tetragonal Fe₂SiGe in P4/mmm
functional: LDA
θ_D^el: 509.2 K

Sr2MgAg in P4mm
functional: HSE06
θ_D^el: 190.3 K

tetragonal W₂IrCo in I4/mmm
functional: PBEsol
θ_D^el: 412.0 K

Ge7C in Amm2
functional: PET-MAD-S 1.6 (machine-learned potential)
θ_D^el: 361.1 K

tetragonal TaCo₂Al in P4/mmm
functional: HSE06
θ_D^el: 445.2 K

HfYB4 in Pmmm
functional: r²SCAN
θ_D^el: 740.7 K

rhombohedral Sr₂SbCl in R3̄m
functional: AM05
θ_D^el: 194.1 K

tetragonal Zn₂GaPN₄ in I4̄
functional: PBEsol
θ_D^el: 649.2 K

monoclinic BaSnHgO₂Cl₂ in Cm
functional: PBEsol
θ_D^el: 186.5 K

defect chalcopyrite magnesium gallium selenide
functional: PBEsol
θ_D^el: 232.2 K

CaZn3Ge in I4mm
functional: PBEsol
θ_D^el: 339.9 K